Computed values

With DFT (r2SCAN), we obtain for the (10-11) surface plane of iridium trifluoride (IrF3) (R-3c) (half a plane of Ir termination above F, from the bulk band edges) an electron affinity (EA) of 5.55 eV. With hybrid DFT (HSE06), we obtain for the (101) surface plane of anti-Ruddlesden-Popper Ca4Sb2O (I4/mmm) (half a plane of CaO termination above Ca, from the bulk band edges) an electron affinity (EA) of 1.46 eV. With hybrid DFT (HSE06), we obtain for the (01-12) surface of HoOF (R-3m) (ending in OF over Ho, from the bulk band edges) (remark: 4f levels left out) an electron affinity (EA) of 0.88 eV. With DFT (r2SCAN), we obtain for the (10-10) surface plane of wurtzite silicon carbide (SiC termination above SiC, from the bulk band edges) an electron affinity (EA) of 3.16 eV. When SiC (α (hexagonal), P63mc) is measured, the electron affinity is 3.3 eV. Calculations on the (01-18) surface plane of CuPt-ordered GaInAs2 (R3m) (As termination above InGaAs, from the bulk band edges) with r²SCAN+rVV10 yield an electron affinity (EA) of 4.88 eV. Calculations on the (101) surface plane of Na6(PO4)2·H2O (C2/c) (NaO termination above Na, from the bulk band edges) with DFT (r2SCAN) yield an electron affinity (EA) of 0.48 eV. Calculations on the (110) surface plane of BeHgS2 (Pna21) (BeS termination above BeS, from the bulk band edges) with DFT (r2SCAN) yield an electron affinity (EA) of 4.35 eV. Calculations on the (1-10) surface plane of C12H10Eu2O16 (P-1) (H termination above half a plane of O and H, from the bulk band edges) with hybrid DFT (HSE06) yield an electron affinity (EA) of 5.14 eV. With DFT (r2SCAN), we obtain for the (110) surface plane of AlCuTeS (I212121) (CuAlS2 termination above CuAlTe2, from the bulk band edges) an electron affinity (EA) of 4.05 eV. With hybrid DFT (HSE06), we obtain for the (100) surface of orthorhombic CsCaI3 (Pnma) (ending in 2 I over Cs, from the bulk band edges) an electron affinity (EA) of 2.27 eV. Calculations on the (10-1) surface plane of TiAgF6 (P-1) (half a plane of Ag termination above F, from the bulk band edges) with DFT (r2SCAN) yield an electron affinity (EA) of 7.75 eV. Calculations on the (10-11) surface plane of Nb3HfO6 (R-3) (O termination above O and HfNb, from the bulk band edges) with hybrid DFT (HSE06) yield an electron affinity (EA) of 2.68 eV. With DFT (r2SCAN), we obtain for the (101) surface plane of SrBaSi (Pnma) (Ba termination above Si, from the bulk band edges) an electron affinity (EA) of 2.07 eV. Calculations on the (101) surface plane of InCu2BSe4 (I-4) (Cu termination above Se, from the bulk band edges) with hybrid DFT (HSE06) yield an electron affinity (EA) of 3.91 eV. Calculations on the (110) surface of In3AlSb4 (P-43m) (ending in In2Sb2 over InAlSb2, from the bulk band edges) with r²SCAN+rVV10 yield an electron affinity (EA) of 4.20 eV. With hybrid DFT (HSE06), we obtain for the (011) surface plane of CrCs2H4F10 (P21/c) (HF (out of CsH2F) termination above HF2, CsH (out of CsH2F) and F, from the bulk band edges) an electron affinity (EA) of 6.18 eV. Calculations on the (10-17) surface plane of Nb4SnBa6O18 (R-3m) (half a plane of O termination above Sn, from the bulk band edges) with hybrid DFT (HSE06) yield an electron affinity (EA) of 1.95 eV. With hybrid DFT (HSE06), we obtain for the (100) surface plane of Al4SbAs3 (P-43m) (half a plane of SbAs termination above 2 Al, from the bulk band edges) an electron affinity (EA) of 4.37 eV. Calculations on the (100) surface of inverse spinel CuGa2O4 (Imma) (ending in half a plane of CuO2 over Ga2O2, from the bulk band edges) with hybrid DFT (HSE06) yield an electron affinity (EA) of 4.44 eV. With DFT (r2SCAN), we obtain for the (40-3) surface plane of β-bismuth tetratitanate (O termination above O and O, from the bulk band edges) an electron affinity (EA) of 4.89 eV. Calculations on the (-111) surface plane of PdK2S8O26 (P-1) (half a plane of O termination above O, from the bulk band edges) with DFT (r2SCAN) yield an electron affinity (EA) of 5.64 eV. With DFT (r2SCAN), we obtain for the (111) surface of SnSiF6 (Fm-3m) (ending in half a plane of Sn over 3 F, from the bulk band edges) an electron affinity (EA) of 2.23 eV. Calculations on the (100) surface plane of vanadium tetrafluoride (VF4) (P21/c) (F termination above F and V, from the bulk band edges) with hybrid DFT (HSE06) yield an electron affinity (EA) of 6.43 eV. With r²SCAN+U, we obtain for the (010) surface of alpha-VO(TeO3) (P21/c) (ending in O over V, Te and O, from the bulk band edges) an electron affinity (EA) of 5.24 eV. Calculations on the (101) surface plane of CsAlN4H8 (P4/n) (H (out of 3 H) termination above 2 H (out of NH2), N, N (out of NH2), 2 H (out of 3 H) and H, from the bulk band edges) with hybrid DFT (HSE06) yield an electron affinity (EA) of 0.27 eV. Calculations on the (10-10) surface plane of Mo3Mg2O8 (P63mc) (2 O termination above Mg2O2, from the bulk band edges) with hybrid DFT (HSE06) yield an electron affinity (EA) of 3.87 eV. With hybrid DFT (HSE06), we obtain for the (101) surface plane of MgBaSi (Pnma) (Ba termination above BaSi, from the bulk band edges) an electron affinity (EA) of 1.88 eV. Calculations on the (11-20) surface plane of AlGeO3 (P-31m) (2 O termination above O, from the bulk band edges) with DFT (r2SCAN) yield an electron affinity (EA) of 4.44 eV. With DFT (r2SCAN), we obtain for the (11-20) surface plane of CuEr3SiS7 (P63) (Er termination above ErS, from the bulk band edges) (remark: 4f levels left out) an electron affinity (EA) of 2.44 eV. Calculations on the (100) surface plane of FeNF2 (C2/m) (N termination above N, from the bulk band edges) with r²SCAN+U+rVV10 yield an electron affinity (EA) of 2.95 eV. With hybrid DFT (HSE06), we obtain for the (001) surface plane of CuSiF6·4H2O (P21/c) (FH2 termination above FO, from the bulk band edges) an electron affinity (EA) of 3.19 eV. With DFT (r2SCAN), we obtain for the (11-1) surface plane of InCuSeS (Cc) (Se termination above In, from the bulk band edges) an electron affinity (EA) of 4.88 eV.